- B2 TiRu (space group Pm-3m), (110) surface, 8.7 Å film: DFT (PBE) mean distance to the nearest neighbour 2.605 Å, distance between the film's outermost nuclei 6.531 Å, shortest distance between two atoms 2.544 Å
- (11-20)-oriented WSiC2 surface (space group P63mc), 6.2 Å film: DFT (PBEsol) mean distance to the nearest neighbour 1.885 Å, distance between the film's outermost nuclei 4.763 Å, shortest distance between two atoms 1.802 Å
- (0001)-oriented Nb3Te4 surface (space group P63/m), 5.5 Å film: DFT (PBE) mean distance to the nearest neighbour 2.745 Å, distance between the film's outermost nuclei 4.279 Å, shortest distance between two atoms 2.647 Å
- (100)-oriented Ni3Ta surface (space group Pmmn), 6.3 Å film: DFT (PBEsol) mean distance to the nearest neighbour 2.478 Å, distance between the film's outermost nuclei 4.175 Å, shortest distance between two atoms 2.420 Å